First-principles data

crystal & space group & functional & result \\
\hline
TaAuZn2 & P4/mmm & r²SCAN & size of the Zn NMR quadrupolar coupling C_Q 5.64 MHz; highest ν_NQR(Zn) 1.69 MHz \\
C₈H₉NO & P1̄ & r2SCAN+rVV10 & size of the N NMR quadrupolar coupling C_Q 2.86 MHz; highest ν_NQR(N) 2.51 MHz \\
CrSbS₃ & Pnma & r2SCAN+rVV10 & size of the Sb NMR quadrupolar coupling C_Q 269 MHz; highest ν_NQR(Sb) 80.3 MHz \\
V6GaAl2 & P-1 & r²SCAN & size of the Al NMR quadrupolar coupling C_Q 6.23 MHz; highest ν_NQR(Al) 1.86 MHz \\
SrMgPt2Sn & I-4m2 & r²SCAN & size of the Mg NMR quadrupolar coupling C_Q 2.40 MHz; highest ν_NQR(Mg) 0.720 MHz \\
Pd₂Au₈Zn & C2/m & r²SCAN & size of the Zn NMR quadrupolar coupling C_Q 0.992 MHz; highest ν_NQR(Zn) 0.283 MHz \\
La₂CoRu₂ & Immm & r²SCAN & size of the Co NMR quadrupolar coupling C_Q 43.1 MHz; highest ν_NQR(Co) 9.23 MHz; EFG V_zz (Ru) -11.0 ×10²¹ V/m²; EFG asymmetry (Ru) 0.39; size of the Ru NMR quadrupolar coupling C_Q 122 MHz; highest ν_NQR(Ru) 35.5 MHz \\
GdAsTe & Pnma & r2SCAN+rVV10 & size of the As NMR quadrupolar coupling C_Q 212 MHz; highest ν_NQR(As) 108 MHz; EFG V_zz (Te) 5.82 ×10²¹ V/m²; EFG asymmetry (Te) 0.31 \\
CrFe₃B₂ & Fmm2 & r²SCAN & size of the B NMR quadrupolar coupling C_Q 1.06 MHz; highest ν_NQR(B) 0.547 MHz \\
CsKNa₂Li₁₂Si₄O₁₆ & I4/m & r²SCAN & size of the K NMR quadrupolar coupling C_Q 3.31 MHz; highest ν_NQR(K) 1.66 MHz; EFG V_zz (Na) -0.42 ×10²¹ V/m²; EFG asymmetry (Na) 0.00; size of the Na NMR quadrupolar coupling C_Q 1.05 MHz; highest ν_NQR(Na) 0.523 MHz \\
HfTiPd₄Zn₂ & P4/mmm & r²SCAN & size of the Ti NMR quadrupolar coupling C_Q 1.76 MHz; highest ν_NQR(Ti) 0.376 MHz; EFG V_zz (Pd) 0.81 ×10²¹ V/m²; EFG asymmetry (Pd) 0.72; size of the Pd NMR quadrupolar coupling C_Q 12.9 MHz; highest ν_NQR(Pd) 3.58 MHz \\
Zr₂RuPdSb₂ & I4̄2d & r²SCAN & size of the Ru NMR quadrupolar coupling C_Q 6.60 MHz; highest ν_NQR(Ru) 1.98 MHz; EFG V_zz (Sb) -5.46 ×10²¹ V/m²; EFG asymmetry (Sb) 0.80; size of the Sb NMR quadrupolar coupling C_Q 71.6 MHz; highest ν_NQR(Sb) 19.6 MHz \\